{"compound": "(010)-oriented NiSi contact on (001)-oriented silicon, with selenium substituted for silicon at the interface", "system": "1.69×10¹⁴/cm²", "method": "DFT-r2SCAN", "remark": "a lone dopant may differ; an idealized interface; this method failed its lab check", "ΔE_seg (bulk Si → interface) [eV]": -1.39, "interface segregation energy with respect to a bulk-like site in NiSi [eV]": -1.40, "solute partitioning energy from silicon into NiSi [eV]": 0.01, "ΔφBn, doped minus clean interface [eV]": -0.24}
{"compound": "Te substituting for As at the Ag(110)/GaAs(110) interface", "system": "2.2×10¹⁴/cm²", "method": "DFT-HSE06", "remark": "the reference site may not be converged; a lone dopant may differ; an idealized interface; the same calculation in r2SCAN failed its lab check on Si and Ge", "interface segregation energy with respect to a bulk-like site in GaAs [eV]": -1.43}
{"compound": "S impurity on a mixed (Ge,Si) site at the interface between CoSi2(001) and Si0.5Ge0.5(001)", "system": "1.62×10¹⁴/cm²", "method": "DFT-r2SCAN", "remark": "another sort of site lies lower; a nearly equal site gives another shift; the contact is strongly strained; a lone dopant may differ; an idealized interface; this method failed its lab check", "interface segregation energy with respect to a bulk-like site in Si0.5Ge0.5 [eV]": -1.56, "interface segregation energy with respect to a bulk-like site in CoSi2 [eV]": -1.03, "partition energy E_part (in CoSi2 − in Si0.5Ge0.5) [eV]": -0.53}
{"compound": "sulfur replacing nitrogen at the HfN(111)-on-GaN(0001) interface", "system": "2.85×10¹⁴/cm²", "method": "DFT-HSE06", "remark": "the reference site may not be converged; a lone dopant may differ; an idealized interface; the same calculation in r2SCAN failed its lab check on Si and Ge", "interface segregation energy with respect to a bulk-like site in GaN [eV]": -1.09, "interface segregation energy with respect to a bulk-like site in HfN [eV]": -1.15, "partition energy E_part (in HfN − in GaN) [eV]": 0.06}
{"compound": "Cl_i at the NiSi2(001)/Si(001) interface", "system": "1.69×10¹⁴/cm²", "method": "DFT-HSE06", "remark": "another sort of site lies lower; a lone dopant may differ; an idealized interface; the same calculation in r2SCAN failed its lab check", "ΔE_seg (bulk Si → interface) [eV]": -1.87, "interface segregation energy with respect to a bulk-like site in NiSi2 [eV]": -4.23, "solute partitioning energy from silicon into NiSi2 [eV]": 2.35, "ΔφBn, doped minus clean interface [eV]": 0.29}
{"compound": "Pt in place of Au at the interface of Au(001) on InP(001)", "system": "0.72×10¹⁴ per cm²", "method": "DFT-r2SCAN", "remark": "an idealized interface; this method failed its lab check on Si and Ge", "ΔE_seg (bulk Au → interface) [eV]": -0.17, "ΔφBn, doped minus clean interface [eV]": 0.02}
{"compound": "Ga_Si at the NiSi2(110)/Si(110) interface", "system": "1.59×10¹⁴/cm²", "method": "DFT-r2SCAN", "remark": "the reference site may not be converged; an idealized interface; this method failed its lab check", "ΔE_seg (bulk Si → interface) [eV]": -0.99, "interface segregation energy with respect to a bulk-like site in NiSi2 [eV]": 0.08, "solute partitioning energy from silicon into NiSi2 [eV]": -1.06}
{"compound": "O interstitial at the interface between Si0.75Ge0.25 and the Si(110) substrate", "system": "1.19×10¹⁴/cm²", "method": "DFT-HSE06", "remark": "the alloy is an ordered stand-in", "ΔE_seg (bulk Si → interface) [eV]": -0.11, "interface segregation energy with respect to a bulk-like site in Si0.75Ge0.25 [eV]": -0.01, "solute partitioning energy from silicon into Si0.75Ge0.25 [eV]": -0.10, "band line-up shift (Si0.75Ge0.25 minus Si) [eV]": -0.01}